DFT results

r2SCAN meta-GGA gives the (110) surface of In4 Mg1 Rh1 (space group #140) (remark: on the first side of (110), next to Rh) a r2SCAN E_act for surface dissociation of CH₄ (gas-phase initial state) of 1.25 eV and a transition-state (TS) energy for CH₄ splitting at the r2SCAN level of 1.25 eV. r2SCAN meta-GGA gives the (101) surface of Pt3 Sc2 Si5 (space group #72) (remark: on (101), next to Pt) a r2SCAN E_act for surface dissociation of CH₄ (gas-phase initial state) of 1.241 eV, a r²SCAN barrier height ΔE‡ for dissociating adsorbed CH₄ of 1.38 eV and a transition-state (TS) energy for CH₄ splitting at the r2SCAN level of 1.24 eV. r2SCAN meta-GGA gives the (001) surface of As1 Hf1 V1 (space group #139) (remark: on (001), next to Hf) a r2SCAN E_act for surface dissociation of CH₄ (gas-phase initial state) of 0.849 eV, a r²SCAN barrier height ΔE‡ for dissociating adsorbed CH₄ of 1.04 eV, a transition-state (TS) energy for CH₄ splitting at the r2SCAN level of 0.85 eV and a dissociative chemisorption energy of CH₄ with fragments on neighbouring sites at the r²SCAN level of -0.25 eV. r2SCAN meta-GGA gives the (001) surface of Co4 Ga5 Mn1 (space group #123) (remark: on the Mn side of (001), next to Mn) a r2SCAN E_act for surface dissociation of CH₄ (gas-phase initial state) of 1.105 eV, a dissociative chemisorption energy of CH₄ with fragments on neighbouring sites at the r²SCAN level of 0.17 eV and a transition-state (TS) energy for CH₄ splitting at the r2SCAN level of 1.10 eV. r2SCAN meta-GGA gives the (001) surface of Ta13 W3 (space group #38) (remark: on the Ta3W side of (001), next to Ta) a r2SCAN E_act for surface dissociation of CH₄ (gas-phase initial state) of 0.495 eV, a dissociative chemisorption energy of CH₄ with fragments on neighbouring sites at the r²SCAN level of -1.54 eV and a transition-state (TS) energy for CH₄ splitting at the r2SCAN level of 0.49 eV. r2SCAN meta-GGA predicts that the (0001) surface of Ca2Ni6P3 (space group P-62m) (remark: on the Ca2Ni3 side of (0001), C next to Ca and Ni, H to Ni) has a r2SCAN E_act for surface dissociation of CH₄ (gas-phase initial state) of 0.492 eV, a r²SCAN barrier height ΔE‡ for dissociating adsorbed CH₄ of 0.65 eV, a transition-state (TS) energy for CH₄ splitting at the r2SCAN level of 0.49 eV and a dissociative chemisorption energy of CH₄ with fragments on neighbouring sites at the r²SCAN level of -1.16 eV. r2SCAN meta-GGA gives the (010) surface of Cu2 Hg1 S1 Sn1 Te3 (space group #8) (remark: on the CuTe2 side of (010), C next to Cu, H to Cu and Te) a r2SCAN E_act for surface dissociation of CH₄ (gas-phase initial state) of 2.03 eV, a r²SCAN barrier height ΔE‡ for dissociating adsorbed CH₄ of 2.11 eV, a transition-state (TS) energy for CH₄ splitting at the r2SCAN level of 2.03 eV and a dissociative chemisorption energy of CH₄ with fragments on neighbouring sites at the r²SCAN level of 1.81 eV. r2SCAN meta-GGA predicts that the (0001) surface of As3 Y4 (space group #166) (remark: on (0001), next to Y) has a r2SCAN E_act for surface dissociation of CH₄ (gas-phase initial state) of 0.839 eV, a dissociative chemisorption energy of CH₄ with fragments on neighbouring sites at the r²SCAN level of -1.45 eV and a transition-state (TS) energy for CH₄ splitting at the r2SCAN level of 0.84 eV. r2SCAN meta-GGA predicts that the (101̄0) surface of Fe1 Ge1 Sc1 (space group #189) (remark: on (10−10), C next to Sc, H to Fe and Sc) has a r2SCAN E_act for surface dissociation of CH₄ (gas-phase initial state) of 0.635 eV, a r²SCAN barrier height ΔE‡ for dissociating adsorbed CH₄ of 0.95 eV, a transition-state (TS) energy for CH₄ splitting at the r2SCAN level of 0.63 eV and a dissociative chemisorption energy of CH₄ with fragments on neighbouring sites at the r²SCAN level of -0.25 eV. r2SCAN meta-GGA gives the (101̄2) surface of Ir3 Mg2 Ti1 (space group #164) (remark: on (10−12), next to Ir) a r2SCAN E_act for surface dissociation of CH₄ (gas-phase initial state) of 0.297 eV and a transition-state (TS) energy for CH₄ splitting at the r2SCAN level of 0.30 eV. r2SCAN meta-GGA predicts that the (110) surface of Cu1 Mg2 Zn1 (space group #225) (remark: on (110), C next to Mg, H to Cu and Mg) has a r2SCAN E_act for surface dissociation of CH₄ (gas-phase initial state) of 1.512 eV, a r²SCAN barrier height ΔE‡ for dissociating adsorbed CH₄ of 1.64 eV and a transition-state (TS) energy for CH₄ splitting at the r2SCAN level of 1.51 eV. r2SCAN meta-GGA gives the (011̄8) surface of ordered Hf₀.₇₅Ti₀.₂₅C (space group #166) (remark: on (01−18), C next to Hf, H to C and Hf) a r2SCAN E_act for surface dissociation of CH₄ (gas-phase initial state) of 1.085 eV, a r²SCAN barrier height ΔE‡ for dissociating adsorbed CH₄ of 1.21 eV and a transition-state (TS) energy for CH₄ splitting at the r2SCAN level of 1.09 eV.